{"formula": "MgAl2Te4", "sg": "I-4, No. 82", "case": "free holes", "xc": "HSE06+SOC", "thermoelectric power (TEP) at 900 K with doping of 1e+18 per cubic centimetre [uV/K]": 695, "thermoelectric power (TEP) at 900 K with doping of 1e+19 per cubic centimetre [uV/K]": 496, "thermoelectric power (TEP) at 900 K with doping of 1e+20 per cubic centimetre [uV/K]": 302, "thermoelectric power (TEP) at 900 K with doping of 1e+21 per cubic centimetre [uV/K]": 128}
{"formula": "SrCa6O(PO4)4", "sg": "R-3m, No. 166", "case": "CB electrons", "xc": "HSE06+SOC", "thermoelectric power (TEP) at 900 K with doping of 1e+18 per cubic centimetre [uV/K]": -564, "thermoelectric power (TEP) at 900 K with doping of 1e+19 per cubic centimetre [uV/K]": -367, "thermoelectric power (TEP) at 900 K with doping of 1e+20 per cubic centimetre [uV/K]": -180, "thermoelectric power (TEP) at 900 K with doping of 1e+21 per cubic centimetre [uV/K]": -46}
{"formula": "YSiF7", "sg": "P2_1, No. 4", "case": "CB electrons", "xc": "HSE06+SOC", "remark": "The electrons are so heavy that they may hop rather than move in bands, which the calculation assumes", "thermoelectric power (TEP) at 900 K with doping of 1e+18 per cubic centimetre [uV/K]": -800, "thermoelectric power (TEP) at 900 K with doping of 1e+19 per cubic centimetre [uV/K]": -602, "thermoelectric power (TEP) at 900 K with doping of 1e+20 per cubic centimetre [uV/K]": -403, "thermoelectric power (TEP) at 900 K with doping of 1e+21 per cubic centimetre [uV/K]": -203}
{"formula": "NbIrS4", "sg": "Pmn2_1, No. 31", "case": "CB electrons", "xc": "r²SCAN+SOC", "remark": "The undoped crystal's own electrons and holes change the coefficient by 10 μV/K or more up to 10¹⁸ per cm³ at 300 K, up to 10¹⁹ at 600 K and up to 10²⁰ at 900 K, and the second set's often at heavier doping and lower temperature too. Those values hang on the gap, and on giving electrons and holes the same relaxation time. r2SCAN usually makes a gap too narrow. HSE06 gives these bands a gap of 0.85 eV", "thermoelectric power (TEP) at 900 K with doping of 1e+18 per cubic centimetre [uV/K]": -155, "thermoelectric power (TEP) at 900 K with doping of 1e+19 per cubic centimetre [uV/K]": -174, "thermoelectric power (TEP) at 900 K with doping of 1e+20 per cubic centimetre [uV/K]": -257, "thermoelectric power (TEP) at 900 K with doping of 1e+21 per cubic centimetre [uV/K]": -134}
{"formula": "MoSeS", "sg": "P-3m1", "case": "holes", "xc": "HSE06+SOC", "thermoelectric power (TEP) at 900 K with doping of 1e+18 per cubic centimetre [uV/K]": 599, "thermoelectric power (TEP) at 900 K with doping of 1e+19 per cubic centimetre [uV/K]": 415, "thermoelectric power (TEP) at 900 K with doping of 1e+20 per cubic centimetre [uV/K]": 220, "thermoelectric power (TEP) at 900 K with doping of 1e+21 per cubic centimetre [uV/K]": 66}
{"formula": "tetragonal strontium tin oxide", "sg": "I4/mcm, No. 140", "case": "free holes", "xc": "HSE06+SOC", "thermoelectric power (TEP) at 900 K with doping of 1e+18 per cubic centimetre [uV/K]": 847, "thermoelectric power (TEP) at 900 K with doping of 1e+19 per cubic centimetre [uV/K]": 648, "thermoelectric power (TEP) at 900 K with doping of 1e+20 per cubic centimetre [uV/K]": 450, "thermoelectric power (TEP) at 900 K with doping of 1e+21 per cubic centimetre [uV/K]": 253}
{"formula": "GeTa2O6", "sg": "Cc, No. 9", "case": "free holes", "xc": "HSE06+SOC", "thermoelectric power (TEP) at 900 K with doping of 1e+18 per cubic centimetre [uV/K]": 749, "thermoelectric power (TEP) at 900 K with doping of 1e+19 per cubic centimetre [uV/K]": 550, "thermoelectric power (TEP) at 900 K with doping of 1e+20 per cubic centimetre [uV/K]": 352, "thermoelectric power (TEP) at 900 K with doping of 1e+21 per cubic centimetre [uV/K]": 159}
{"formula": "YBi(AsO4)2", "sg": "I-4m2", "case": "holes", "xc": "HSE06+SOC", "thermoelectric power (TEP) at 900 K with doping of 1e+18 per cubic centimetre [uV/K]": 696, "thermoelectric power (TEP) at 900 K with doping of 1e+19 per cubic centimetre [uV/K]": 498, "thermoelectric power (TEP) at 900 K with doping of 1e+20 per cubic centimetre [uV/K]": 301, "thermoelectric power (TEP) at 900 K with doping of 1e+21 per cubic centimetre [uV/K]": 114}
{"formula": "Ba2NCl", "sg": "R-3m", "case": "holes", "xc": "HSE06+SOC", "thermoelectric power (TEP) at 900 K with doping of 1e+18 per cubic centimetre [uV/K]": 825, "thermoelectric power (TEP) at 900 K with doping of 1e+19 per cubic centimetre [uV/K]": 627, "thermoelectric power (TEP) at 900 K with doping of 1e+20 per cubic centimetre [uV/K]": 428, "thermoelectric power (TEP) at 900 K with doping of 1e+21 per cubic centimetre [uV/K]": 233}
{"formula": "uranyl selenite", "sg": "P2_1/m, No. 11", "case": "CB electrons", "xc": "r²SCAN+SOC", "remark": "The electrons are so heavy that they may hop rather than move in bands, which the calculation assumes", "thermoelectric power (TEP) at 900 K with doping of 1e+18 per cubic centimetre [uV/K]": -873, "thermoelectric power (TEP) at 900 K with doping of 1e+19 per cubic centimetre [uV/K]": -675, "thermoelectric power (TEP) at 900 K with doping of 1e+20 per cubic centimetre [uV/K]": -476, "thermoelectric power (TEP) at 900 K with doping of 1e+21 per cubic centimetre [uV/K]": -276}
{"formula": "Ag2P2O5F2", "sg": "C2/c, No. 15", "case": "free holes", "xc": "r²SCAN+SOC", "remark": "The holes are so heavy that they may hop rather than move in bands, which the calculation assumes", "thermoelectric power (TEP) at 900 K with doping of 1e+18 per cubic centimetre [uV/K]": 837, "thermoelectric power (TEP) at 900 K with doping of 1e+19 per cubic centimetre [uV/K]": 639, "thermoelectric power (TEP) at 900 K with doping of 1e+20 per cubic centimetre [uV/K]": 440, "thermoelectric power (TEP) at 900 K with doping of 1e+21 per cubic centimetre [uV/K]": 242}
{"formula": "Hf2TiPd4As4", "sg": "Pm", "case": "electrons", "xc": "r²SCAN+SOC", "remark": "The undoped crystal's own electrons and holes change the coefficient by 10 μV/K or more up to 10²⁰ per cm³ at 300 K, up to 10²¹ at 600 K and up to 10²¹ at 900 K, and the second set's often at heavier doping and lower temperature too. Those values, of which some even have their sign reversed, hang on the overlap, and on giving electrons and holes the same relaxation time. r2SCAN can close a real gap. HSE06 gives these bands no gap", "thermoelectric power (TEP) at 900 K with doping of 1e+18 per cubic centimetre [uV/K]": 29, "thermoelectric power (TEP) at 900 K with doping of 1e+19 per cubic centimetre [uV/K]": 29, "thermoelectric power (TEP) at 900 K with doping of 1e+20 per cubic centimetre [uV/K]": 21, "thermoelectric power (TEP) at 900 K with doping of 1e+21 per cubic centimetre [uV/K]": -34}
{"formula": "ThCN", "sg": "C2/m, No. 12", "case": "free holes", "xc": "r²SCAN+SOC", "thermoelectric power (TEP) at 900 K with doping of 1e+18 per cubic centimetre [uV/K]": 719, "thermoelectric power (TEP) at 900 K with doping of 1e+19 per cubic centimetre [uV/K]": 522, "thermoelectric power (TEP) at 900 K with doping of 1e+20 per cubic centimetre [uV/K]": 324, "thermoelectric power (TEP) at 900 K with doping of 1e+21 per cubic centimetre [uV/K]": 129}
{"formula": "CsNaS", "sg": "P4/nmm, No. 129", "case": "free holes", "xc": "HSE06+SOC", "thermoelectric power (TEP) at 900 K with doping of 1e+18 per cubic centimetre [uV/K]": 817, "thermoelectric power (TEP) at 900 K with doping of 1e+19 per cubic centimetre [uV/K]": 619, "thermoelectric power (TEP) at 900 K with doping of 1e+20 per cubic centimetre [uV/K]": 422, "thermoelectric power (TEP) at 900 K with doping of 1e+21 per cubic centimetre [uV/K]": 238}
{"formula": "SrSnTa2O7", "sg": "I-4m2, No. 119", "case": "CB electrons", "xc": "HSE06+SOC", "thermoelectric power (TEP) at 900 K with doping of 1e+18 per cubic centimetre [uV/K]": -597, "thermoelectric power (TEP) at 900 K with doping of 1e+19 per cubic centimetre [uV/K]": -400, "thermoelectric power (TEP) at 900 K with doping of 1e+20 per cubic centimetre [uV/K]": -209, "thermoelectric power (TEP) at 900 K with doping of 1e+21 per cubic centimetre [uV/K]": -53}
{"formula": "AuGeAs", "sg": "C2", "case": "holes", "xc": "r²SCAN+SOC", "remark": "The undoped crystal's own electrons and holes change the coefficient by 10 μV/K or more up to 10¹⁹ per cm³ at 600 K and up to 10²⁰ at 900 K, and the second set's often at heavier doping and lower temperature too. Those values hang on the gap, and on giving electrons and holes the same relaxation time. r2SCAN usually makes a gap too narrow. HSE06 gives these bands a gap of 0.46 eV", "thermoelectric power (TEP) at 900 K with doping of 1e+18 per cubic centimetre [uV/K]": 22, "thermoelectric power (TEP) at 900 K with doping of 1e+19 per cubic centimetre [uV/K]": 117, "thermoelectric power (TEP) at 900 K with doping of 1e+20 per cubic centimetre [uV/K]": 236, "thermoelectric power (TEP) at 900 K with doping of 1e+21 per cubic centimetre [uV/K]": 113}
{"formula": "Cu3AsSe4", "sg": "I-42m, No. 121", "case": "free holes", "xc": "r²SCAN+SOC", "remark": "The undoped crystal's own electrons and holes change the coefficient by 10 μV/K or more up to 10²¹ per cm³ at 300 K, up to 10²¹ at 600 K and up to 10²¹ at 900 K, and the second set's often at heavier doping and lower temperature too. Those values hang on the overlap, and on giving electrons and holes the same relaxation time. r2SCAN can close a real gap. HSE06 gives these bands no gap", "thermoelectric power (TEP) at 900 K with doping of 1e+18 per cubic centimetre [uV/K]": 43, "thermoelectric power (TEP) at 900 K with doping of 1e+19 per cubic centimetre [uV/K]": 44, "thermoelectric power (TEP) at 900 K with doping of 1e+20 per cubic centimetre [uV/K]": 45, "thermoelectric power (TEP) at 900 K with doping of 1e+21 per cubic centimetre [uV/K]": 54}
{"formula": "CsLiN2H4S2O6", "sg": "P-1, No. 2", "case": "free holes", "xc": "HSE06+SOC", "remark": "The holes are so heavy that they may hop rather than move in bands, which the calculation assumes", "thermoelectric power (TEP) at 900 K with doping of 1e+18 per cubic centimetre [uV/K]": 805, "thermoelectric power (TEP) at 900 K with doping of 1e+19 per cubic centimetre [uV/K]": 606, "thermoelectric power (TEP) at 900 K with doping of 1e+20 per cubic centimetre [uV/K]": 408, "thermoelectric power (TEP) at 900 K with doping of 1e+21 per cubic centimetre [uV/K]": 209}
{"formula": "Th2N2Te", "sg": "I4/mmm, No. 139", "case": "CB electrons", "xc": "HSE06+SOC", "thermoelectric power (TEP) at 900 K with doping of 1e+18 per cubic centimetre [uV/K]": -804, "thermoelectric power (TEP) at 900 K with doping of 1e+19 per cubic centimetre [uV/K]": -605, "thermoelectric power (TEP) at 900 K with doping of 1e+20 per cubic centimetre [uV/K]": -407, "thermoelectric power (TEP) at 900 K with doping of 1e+21 per cubic centimetre [uV/K]": -206}
{"formula": "Ba2ZnSbN", "sg": "P2_1/m, No. 11", "case": "free holes", "xc": "HSE06+SOC", "thermoelectric power (TEP) at 900 K with doping of 1e+18 per cubic centimetre [uV/K]": 523, "thermoelectric power (TEP) at 900 K with doping of 1e+19 per cubic centimetre [uV/K]": 392, "thermoelectric power (TEP) at 900 K with doping of 1e+20 per cubic centimetre [uV/K]": 199, "thermoelectric power (TEP) at 900 K with doping of 1e+21 per cubic centimetre [uV/K]": 48}
{"formula": "Ba3SrMo4O16", "sg": "P1, No. 1", "case": "free holes", "xc": "HSE06+SOC", "remark": "The holes are so heavy that they may hop rather than move in bands, which the calculation assumes", "thermoelectric power (TEP) at 900 K with doping of 1e+18 per cubic centimetre [uV/K]": 846, "thermoelectric power (TEP) at 900 K with doping of 1e+19 per cubic centimetre [uV/K]": 648, "thermoelectric power (TEP) at 900 K with doping of 1e+20 per cubic centimetre [uV/K]": 449, "thermoelectric power (TEP) at 900 K with doping of 1e+21 per cubic centimetre [uV/K]": 251}
{"formula": "Zn3BeSe4", "sg": "I-42m, No. 121", "case": "free holes", "xc": "r²SCAN+SOC", "thermoelectric power (TEP) at 900 K with doping of 1e+18 per cubic centimetre [uV/K]": 677, "thermoelectric power (TEP) at 900 K with doping of 1e+19 per cubic centimetre [uV/K]": 480, "thermoelectric power (TEP) at 900 K with doping of 1e+20 per cubic centimetre [uV/K]": 288, "thermoelectric power (TEP) at 900 K with doping of 1e+21 per cubic centimetre [uV/K]": 133}
{"formula": "RbMo3Se3", "sg": "P6_3/m, No. 176", "case": "CB electrons", "xc": "HSE06+SOC", "thermoelectric power (TEP) at 900 K with doping of 1e+18 per cubic centimetre [uV/K]": -4, "thermoelectric power (TEP) at 900 K with doping of 1e+19 per cubic centimetre [uV/K]": -4, "thermoelectric power (TEP) at 900 K with doping of 1e+20 per cubic centimetre [uV/K]": -2, "thermoelectric power (TEP) at 900 K with doping of 1e+21 per cubic centimetre [uV/K]": -35}
{"formula": "Sr3MgSb2O9", "sg": "P-3m1, No. 164", "case": "free holes", "xc": "HSE06+SOC", "thermoelectric power (TEP) at 900 K with doping of 1e+18 per cubic centimetre [uV/K]": 828, "thermoelectric power (TEP) at 900 K with doping of 1e+19 per cubic centimetre [uV/K]": 630, "thermoelectric power (TEP) at 900 K with doping of 1e+20 per cubic centimetre [uV/K]": 431, "thermoelectric power (TEP) at 900 K with doping of 1e+21 per cubic centimetre [uV/K]": 235}